{"compound": "decomposition of CH2NH* to CH2* + NH* on the Si-terminated (10-11) facet of hexagonal-phase MoSi2", "method": "harmonic transition-state theory on r²SCAN+rVV10//rev-vdW-DF2", "remark": "the same calculation in rev-vdW-DF2 missed its lab check on barriers", "log10(kf/s⁻¹) at 200 °C": -1.7, "log10(kf/s⁻¹) at 300 °C": 1.0, "log10(kf/s⁻¹) at 400 °C": 3.0, "log10 of the reverse rate coefficient in s⁻¹ per surface site at 300 °C, for unit coverages of the reacting species": -5.1, "log10 of the reactive sticking probability at 300 °C": 0.0}
{"compound": "reaction Ru(dmpd)* + O* → Ru(CH3C(CH2)CC(CH2)CH3)* + OH* on Ru(10-11)", "system": "dmpd: 2,4-dimethylpentadienyl", "method": "harmonic transition-state theory on RPBE//rev-vdW-DF2", "log10 k_fwd (s⁻¹ per site, unit coverages) at 200 °C": -2.4, "log10 k_fwd (s⁻¹ per site, unit coverages) at 300 °C": 0.4, "log10 k_fwd (s⁻¹ per site, unit coverages) at 400 °C": 2.4, "log10 of the reverse rate coefficient in s⁻¹ per surface site at 300 °C, for unit coverages of the reacting species": 5.8}
{"compound": "reaction Al(iPr-amd)(C2H5)* → Al(iPr-amd)* + C2H5* on Al/Ni-terminated NiAl(110)", "system": "iPr-amd: N,N'-diisopropylacetamidinate", "method": "harmonic transition-state theory on r²SCAN+rVV10//rev-vdW-DF2", "remark": "the same calculation in rev-vdW-DF2 missed its lab check on barriers", "log10(kf/s⁻¹) at 200 °C": 7.6, "log10(kf/s⁻¹) at 300 °C": 8.7, "log10(kf/s⁻¹) at 400 °C": 9.5, "log10 of the reverse rate coefficient in s⁻¹ per surface site at 300 °C, for unit coverages of the reacting species": 9.9}
{"compound": "MoOCl* dissociation to MoCl* and O* on the Mo/N termination of β-Mo2N(001)", "method": "harmonic transition-state theory on RPBE//rev-vdW-DF2", "log10(kf/s⁻¹) at 200 °C": -5.4, "log10(kf/s⁻¹) at 300 °C": -2.2, "log10(kf/s⁻¹) at 400 °C": 0.1, "log10 of the reverse rate coefficient in s⁻¹ per surface site at 300 °C, for unit coverages of the reacting species": 6.9}
{"compound": "decomposition of adsorbed CCHCHCHCCHCHC to adsorbed CCHCHCHC and adsorbed CHCHC on the Rh(111) surface", "method": "harmonic transition-state theory on r²SCAN+rVV10//rev-vdW-DF2", "remark": "the same calculation in rev-vdW-DF2 missed its lab check on barriers; the slab's lower magnetic state isn't used", "log10(kf/s⁻¹) at 200 °C": -0.3, "log10(kf/s⁻¹) at 300 °C": 2.2, "log10(kf/s⁻¹) at 400 °C": 4.0, "log10 of the reverse rate coefficient in s⁻¹ per surface site at 300 °C, for unit coverages of the reacting species": 2.2}
{"compound": "the reaction CH3O* → HCHO* + H* on Mo(110)", "method": "harmonic transition-state theory on optB88-vdW//rev-vdW-DF2", "remark": "the same calculation in rev-vdW-DF2 missed its lab check on barriers", "log10(kf/s⁻¹) at 200 °C": 4.1, "log10(kf/s⁻¹) at 300 °C": 5.7, "log10(kf/s⁻¹) at 400 °C": 6.7, "log10 of the reverse rate coefficient in s⁻¹ per surface site at 300 °C, for unit coverages of the reacting species": 3.7}
{"compound": "*CH3NH → *CH2NH + *H over Cu(111)", "method": "harmonic transition-state theory on RPBE//rev-vdW-DF2", "log10(kf/s⁻¹) at 200 °C": 2.3, "log10(kf/s⁻¹) at 300 °C": 4.2, "log10(kf/s⁻¹) at 400 °C": 5.6, "log10 of the reverse rate coefficient in s⁻¹ per surface site at 300 °C, for unit coverages of the reacting species": 5.5}
{"compound": "dissociation of adsorbed CHNH2 into adsorbed CHNH and H on the Al/Ir-terminated IrAl(110) surface", "method": "harmonic transition-state theory on rev-vdW-DF2", "remark": "this method missed its lab check on barriers", "log10(kf/s⁻¹) at 200 °C": 4.7, "log10(kf/s⁻¹) at 300 °C": 6.1, "log10(kf/s⁻¹) at 400 °C": 7.0, "log10 of the reverse rate coefficient in s⁻¹ per surface site at 300 °C, for unit coverages of the reacting species": 3.0}